According to DFT-PBE, Fe3ZnC (Pm-3m) has a net spin moment of 0.81 μB per atom.

At the DFT-PBEsol level, In2GaAlAs4 (Pmm2) (-2.4% biaxial strain in the (100) plane, other dimensions held) shows a CBM effective mass of 0.04 m_0.

According to LDA (VWN), a sheet of WMoTe4 has a calculated min. direct gap of 1.172 eV.

According to DFT-PBE, HfSi2N4 (R3m) (-2% biaxial strain in the (11-20) plane) has a CBM effective mass of 0.49 m_0.

At the DFT-PBE level, cubic Al1 La1 Nb1 O6 Pb1 (#216) (-1.5% biaxial strain in the (001) plane) shows a volume of 12.2 Å^3/atom.

According to DFT (LDA), hexagonal close-packed V has an average DOS within approximately ±0.2 eV of the Fermi level of 1.637 states/eV per atom and an average Fermi velocity of 3.463 10⁵ m/s.

According to r2SCAN+rVV10, Sn3Ge3Si4 (Imm2) has a calculated bandgap energy of 0.00 eV.

According to GLLB-SC, orthorhombic Ba₂SiO₄ has a calculated min. direct gap of 8.782 eV.